Simulation summary

| Compound | Space group | Case | Theory | Remark | K0 [GPa] | observed |
|---|---|---|---|---|---|---|
| MgLuCu2 | P4/mmm | - | MACE-MPA-0 (machine-learned potential) | - | 63 | - |
| LiScHf2O6 | R3 | fixed LiScPb2O6 cell | PBEsol | - | 104 | - |
| IrPdSi2 | Pmc21 | - | MACE-MPA-0 (machine-learned potential) | - | 170 | - |
| LuZrFeGe2 | C2/m | - | MACE-MPA-0 (machine-learned potential) | - | 119 | - |
| Sc2RuIr | Fm-3m | - | PBEsol | - | 173 | - |
| LaMn2SiGeC | P4mm | - | PET-OMat-S (machine-learned potential) | - | 143 | - |
| MgSn3C4N8 | R-3m | - | PBEsol | - | 71 | - |
| LiErNiSn | F-43m | - | PET-OMat-S (machine-learned potential) | - | 84 | - |
| LiO2Br | Cmcm | - | rev-vdW-DF2 | - | 31 | - |
| V2PdCu | P4/mmm | - | HSEsol | - | 217 | - |
| CsCaP | P4/nmm | - | MACE-MPA-0 (machine-learned potential) | - | 28 | - |
| RbLaS2 | R-3m | - | HSE06 | - | 40 | - |
| CdAg3 | Pm-3m | - | PBEsol | - | 107 | - |
| inverse Heusler Fe2CoSi | F-43m | - | PBEsol | - | 247 | - |
| Ba2CaSe3 | P-3m1 | - | r2SCAN | - | 42 | - |
| V5In4 | I4/mmm | - | PET-OMat-S (machine-learned potential) | - | 110 | - |
| cobalt monoboride (CoB) | I41/amd | - | r2SCAN | - | 316 | - |
| ScNiSb | F-43m | fixed LuNiSb cell | AM05+U | - | 81 | - |
| Ti3Ni5 | Cmmm | - | MACE-MPA-0 (machine-learned potential) | doubtful: it relaxed to a cell whose proportions differ from the given one's by over 8% | 152 | - |
| Ti2TeSe | P-6m2 | - | SevenNet-l3i5 (machine-learned potential) | - | 96 | - |
| TiNbSi2As2 | P4mm | - | r2SCAN | - | 147 | - |
| C4H11NO2Te | Pmn21 | - | rVV10 | - | 13 | - |
| Ti4Pd3Au | Pm | - | MACE-MPA-0 (machine-learned potential) | - | 136 | - |
| Ba2Au4Zn3Ga | P-4m2 | - | MACE-MPA-0 (machine-learned potential) | - | 51 | - |
| Mn3FePt4 | P2/m | - | PET-OMat-S (machine-learned potential) | - | 163 | - |
| B2 InY | - | - | rev-vdW-DF2 | - | 61 | - |
| cubic BaNbO3 | - | - | PET-MAD-S 1.6 (machine-learned potential) | - | 170 | - |
| ZrGeO4 | I-4m2 | - | SevenNet-l3i5+D3(BJ) (machine-learned potential) | - | 169 | ZrGeO4 (I41/a): bulk modulus 238 GPa |
| RbAlAsH | P63mc | - | PBEsol | - | 36 | - |
| YNi2TaO6 | R3 | - | CHGNet 0.3.0 (machine-learned potential) | - | 126 | - |
| YGaF6 | Fm-3m | - | SevenNet-0 (machine-learned potential) | - | 93 | - |
| AlIr2Cu21 | P2/m | - | PET-OMat-S (machine-learned potential) | - | 154 | - |